Computed values

When a hafnium substitutional on molybdenum in layered hexagonal MgMoN2 (5.56% Hf) is calculated with PBEsol, the calculated widest band gap in the vicinity of the Fermi level is 0.426 eV and the calculated energy gap between occupied and unoccupied states is 0.000 eV.

We ran r²SCAN on a neutral Na-on-Ga antisite in NaIn2GaI4 (P2/m) (32-atom cell) and found that its calculated widest band gap in the vicinity of the Fermi level is 1.865 eV and its calculated energy gap between occupied and unoccupied states is 1.865 eV.

When ordered Si3.5Ge2.5C (C2, no. 5) is calculated with HSE06, the calculated widest band gap in the vicinity of the Fermi level is 1.024 eV and the calculated energy gap between occupied and unoccupied states is 1.024 eV.

When an indium substitutional on cadmium (site 1 of 3) in Mg3Cd3Se2Te4 (P3m1, no. 156) (1 in 9) is calculated with HSE06, the calculated widest band gap in the vicinity of the Fermi level is 1.138 eV and the calculated energy gap between occupied and unoccupied states is 0.000 eV.

We ran r²SCAN on Pt substituting for Pd in half-Heusler ZrPdGe (F-43m) (1 in 16) and found that its calculated widest band gap in the vicinity of the Fermi level is 0.724 eV and its calculated energy gap between occupied and unoccupied states is 0.724 eV.

When In2AlGa13Sb16 (Amm2) is calculated with HSE06, the calculated widest band gap in the vicinity of the Fermi level is 0.701 eV and the calculated energy gap between occupied and unoccupied states is 0.701 eV.

When CsLaTe2 (cesium lanthanum telluride) (R-3m, no. 166) is calculated with M06-SX, the calculated widest band gap in the vicinity of the Fermi level is 2.517 eV and the calculated energy gap between occupied and unoccupied states is 2.517 eV.

When a mercury substitutional on copper (site 1 of 2) in ordered CuIn0.5Al0.5S1.5Se0.5 (P1, no. 1) (1 in 8) is calculated with HSE06, the calculated widest band gap in the vicinity of the Fermi level is 1.321 eV and the calculated energy gap between occupied and unoccupied states is 0.000 eV.